{"compound": "PuZrN2", "space_group": "I41/amd", "method": "r2SCAN", "enthalpy of formation [eV atom⁻¹]": -1.76}
{"compound": "lithium tetrahydridoborate", "space_group": "P21, no. 4", "method": "a fit to the RPA's screening (on r2SCAN's bands)", "inverse range of the dielectric screening [Å⁻¹]": 1.22}
{"compound": "GdPt3Ga6", "space_group": "P-6m2, no. 187", "method": "r2SCAN", "remark": "the magnetic order is undecided", "magnetic moment [μ_B/atom]": 0.72}
{"compound": "LiCo3S4", "space_group": "I-42m, no. 121", "method": "r2SCAN", "max. atomic moment [μB]": 2.24, "saturation magnetic polarisation Js [T]": 0.16, "Fermi-level spin polarization magnitude [%]": 95, "E(lowest non-FM order) − E(FM) [meV per magnetic atom]": -148.2}
{"compound": "KCu2TaSe4", "space_group": "Ama2, no. 40", "method": "PBE", "magnetic moment [μ_B/atom]": 0.00}
{"compound": "NaAgAs2S4", "space_group": "P1, no. 1", "method": "r2SCAN", "calculated density [g/cm³]": 3.80, "formation energy ΔEcp relative to the most competing phases [meV per atom]": 30, "E_coh [eV atom⁻¹]": 3.10}
{"compound": "CsVMoCl6", "space_group": "P3m1", "method": "r2SCAN+rVV10", "mean atomic volume [Å³ per atom]": 29.2}
{"compound": "CaZn2", "space_group": "I41/amd, no. 141", "method": "r2SCAN", "mean atomic volume [Å³ per atom]": 22.1}
{"compound": "AcThPSe3", "space_group": "P21/m, no. 11", "method": "r2SCAN+rVV10", "calculated density [g/cm³]": 7.83, "formation energy ΔEcp relative to the most competing phases [meV per atom]": 47, "E_coh [eV atom⁻¹]": 5.55}
{"compound": "3R β-CuSCN", "space_group": "R3m", "method": "r2SCANh", "magnetic moment [μ_B/atom]": 0.00}
{"compound": "MnCuP", "space_group": "P4/nmm, no. 129", "method": "r2SCAN linear response", "width of the magnon spectrum calculated by linear response [meV]": 208, "Weiss temperature from linear-response exchange parameters [K]": -1108}
{"compound": "SrGe2O5", "space_group": "Cmce, no. 64", "method": "HSE06", "theoretical energy band gap [eV]": 4.16}
{"compound": "(SCl2)(POCl3)", "space_group": "P21/m, no. 11", "method": "r2SCAN", "mean atomic volume [Å³ per atom]": 28.2}
{"compound": "Li2NiMn3O8", "space_group": "R-3m", "method": "r2SCAN+U", "mean atomic volume [Å³ per atom]": 9.8}
{"compound": "AgCuF7", "space_group": "Imma, no. 74", "method": "PBE", "mean atomic volume [Å³ per atom]": 15.8}
{"compound": "Li9Al", "space_group": "R-3m", "method": "PBE", "mean atomic volume [Å³ per atom]": 18.6}
{"compound": "ThNiAsN", "space_group": "P4/nmm, no. 129", "method": "r2SCAN", "enthalpy of formation [eV atom⁻¹]": -1.30}
{"compound": "B2 LuMg", "space_group": "Pm-3m", "method": "PBE", "calculated density [g/cm³]": 6.40, "formation energy ΔEcp relative to the most competing phases [meV per atom]": -3, "E_coh [eV atom⁻¹]": 2.87, "density of states at the Fermi energy [per eV per atom]": 1.17}
{"compound": "Gd3Tm3AuBi2", "space_group": "P-62m, no. 189", "method": "r2SCAN", "calculated density [g/cm³]": 10.36, "formation energy ΔEcp relative to the most competing phases [meV per atom]": -23, "density of states at the Fermi energy [per eV per atom]": 0.45}
{"compound": "POI3", "space_group": "C2, no. 5", "method": "optB86b-vdW", "magnetic moment [μ_B/atom]": 0.00}
{"compound": "barite-type perchlorate of potash", "method": "diffusion Monte Carlo on cohesion (with LDA's fixed nodes)", "DMC atomization energy per atom [eV atom⁻¹]": 2.81}
{"compound": "TlAcSe2", "space_group": "I41/amd, no. 141", "method": "r2SCANh", "theoretical energy band gap [eV]": 2.06}
{"compound": "MnFeNiPt2", "space_group": "Cm, no. 8", "method": "r2SCAN", "enthalpy of formation [eV atom⁻¹]": -0.32}
{"compound": "CsAuI2Cl", "space_group": "I4/mmm, no. 139", "method": "HSE06", "theoretical min. direct gap [eV]": 1.02}